First-principles data

| Crystal | Space group | Method | Result |
|---|---|---|---|
| Pd12Sn3Bi | P4/mmm | r2SCAN meta-GGA | average Pd Bader charge -0.27 e; average Sn Bader charge 0.86 e; average Bi Bader charge 0.68 e |
| K$_{3}$SiH$_{7}$ | C2/m, #12 | r2SCAN meta-GGA | average K Bader charge 0.81 e; average Si Bader charge 2.80 e; average H Bader charge -0.75 e |
| Tl$_{3}$ScAs$_{2}$O$_{8}$ | P-3m1, #164 | r2SCAN meta-GGA | average Tl Bader charge 0.80 e; average Sc Bader charge 2.21 e; average As Bader charge 2.82 e; average O Bader charge -1.28 e |
| C$_{6}$H$_{14}$ClNO$_{3}$Zn | P-1, #2 | r²SCAN+rVV10 | average N Bader charge -1.12 e; average H Bader charge 0.13 e; average Zn Bader charge 1.29 e; average C Bader charge 0.40 e; average O Bader charge -1.21 e; average Cl Bader charge -0.70 e |
| ZnNi$_{5}$Ti$_{6}$ | C2/m, #12 | r2SCAN meta-GGA | average Ti Bader charge 1.25 e; average Ni Bader charge -1.34 e; average Zn Bader charge -0.83 e |
| Ni$_{4}$LaGe$_{2}$ | I4/mcm, #140 | r2SCAN meta-GGA | average La Bader charge 1.38 e; average Ni Bader charge -0.25 e; average Ge Bader charge -0.19 e |
| Sn$_{4}$Rh$_{4}$Mg$_{3}$ | Immm, #71 | r2SCAN meta-GGA | average Mg Bader charge 1.57 e; average Rh Bader charge -1.45 e; average Sn Bader charge 0.27 e |
| Rh$_{3}$EuGe$_{7}$ | R-3c, #167 | r2SCAN meta-GGA | average Eu Bader charge 1.41 e; average Rh Bader charge -0.68 e; average Ge Bader charge 0.09 e |
| Au5Zn6Ga | Cmmm | r2SCAN meta-GGA | average Au Bader charge -0.66 e; average Zn Bader charge 0.54 e; average Ga Bader charge 0.08 e |
| AlCrRhO6 | P42nm | r2SCAN meta-GGA | average Al Bader charge 2.59 e; average Cr Bader charge 2.14 e; average Rh Bader charge 1.78 e; average O Bader charge -1.09 e |
| Sc3Ir4Sn | R-3m | r2SCAN meta-GGA | average Sc Bader charge 1.64 e; average Ir Bader charge -1.42 e; average Sn Bader charge 0.74 e |
| Zn$_{2}$AuBa | R3m, #160 | r2SCAN meta-GGA | average Ba Bader charge 1.24 e; average Au Bader charge -1.17 e; average Zn Bader charge -0.03 e |
| Sr6In2NF | Fm-3m | r²SCAN+rVV10 | average Sr Bader charge 1.28 e; average In Bader charge -2.35 e; average N Bader charge -2.02 e; average F Bader charge -0.93 e |
| SnTl$_{2}$TeSe$_{5}$ | Cmc2$_{1}$, #36 | r²SCAN+rVV10 | average Tl Bader charge 0.57 e; average Sn Bader charge 1.22 e; average Te Bader charge 0.83 e; average Se Bader charge -0.64 e |
| AlRh$_{2}$TiLa | I-4m2, #119 | r2SCAN meta-GGA | average La Bader charge 1.47 e; average Ti Bader charge 1.31 e; average Rh Bader charge -2.18 e; average Al Bader charge 1.58 e |
| ZrZn11Al | C2/m | r2SCAN meta-GGA | average Zr Bader charge 1.41 e; average Zn Bader charge -0.23 e; average Al Bader charge 1.11 e |
| CuRbSe$_{4}$ | P2$_{1}$2$_{1}$2$_{1}$, #19 | r²SCAN+rVV10 | average Rb Bader charge 0.81 e; average Cu Bader charge 0.39 e; average Se Bader charge -0.30 e |
| SrNi2Si2 | Cmcm | r2SCAN meta-GGA | average Sr Bader charge 1.41 e; average Ni Bader charge -0.67 e; average Si Bader charge -0.03 e |
| In$_{3}$Ag$_{2}$La | Immm, #71 | r2SCAN meta-GGA | average La Bader charge 1.42 e; average Ag Bader charge -0.65 e; average In Bader charge -0.04 e |
| Zn$_{5}$Sc$_{4}$Sr | P4/mmm, #123 | r2SCAN meta-GGA | average Sr Bader charge 1.19 e; average Sc Bader charge 1.44 e; average Zn Bader charge -1.39 e |
| Ba9In3N2 | P-3m1 | r2SCAN meta-GGA | average Ba Bader charge 1.06 e; average In Bader charge -1.91 e; average N Bader charge -1.83 e |
| SnBa$_{2}$Ge$_{2}$ | Cmmm, #65 | r2SCAN meta-GGA | average Ba Bader charge 1.20 e; average Sn Bader charge -0.84 e; average Ge Bader charge -0.78 e |
| CaBa$_{3}$Sb$_{2}$O$_{9}$ | P-3m1, #164 | r2SCAN meta-GGA | average Ba Bader charge 1.59 e; average Ca Bader charge 1.57 e; average Sb Bader charge 3.01 e; average O Bader charge -1.37 e |
| Rh$_{9}$Mo$_{2}$V | P4/mmm, #123 | r2SCAN meta-GGA | average V Bader charge 1.29 e; average Mo Bader charge 1.04 e; average Rh Bader charge -0.37 e |
| GdTi2O5 | Pbam | r²SCAN+U | average Gd Bader charge 2.21 e; average Ti Bader charge 2.19 e; average O Bader charge -1.32 e |
| PbRbPO$_{4}$ | P2$_{1}$/m, #11 | r2SCAN meta-GGA | average Rb Bader charge 0.89 e; average Pb Bader charge 1.42 e; average P Bader charge 3.84 e; average O Bader charge -1.54 e |
| Sn$_{4}$GaIn$_{5}$ | P4/mmm, #123 | r2SCAN meta-GGA | average In Bader charge 0.11 e; average Ga Bader charge -0.11 e; average Sn Bader charge -0.11 e |
| Ag$_{4}$Sc$_{5}$Y | P4/mmm, #123 | r2SCAN meta-GGA | average Sc Bader charge 1.24 e; average Ag Bader charge -1.60 e |
| IrBiSr$_{2}$O$_{6}$ | R-3, #148 | r2SCAN meta-GGA | average Sr Bader charge 1.63 e; average Bi Bader charge 1.97 e; average Ir Bader charge 2.00 e; average O Bader charge -1.20 e |
| GaAg$_{2}$Mg$_{3}$Y$_{3}$ | P-62m, #189 | r2SCAN meta-GGA | average Y Bader charge 1.55 e; average Mg Bader charge 1.27 e; average Ag Bader charge -2.66 e; average Ga Bader charge -3.16 e |
| AcSi$_{3}$N$_{5}$ | P2$_{1}$2$_{1}$2$_{1}$, #19 | r2SCAN meta-GGA | average Ac Bader charge 2.20 e; average Si Bader charge 3.18 e; average N Bader charge -2.35 e |
| Ru$_{3}$MoNb$_{4}$ | Pmmm, #47 | r2SCAN meta-GGA | average Nb Bader charge 1.03 e; average Mo Bader charge -0.52 e; average Ru Bader charge -1.20 e |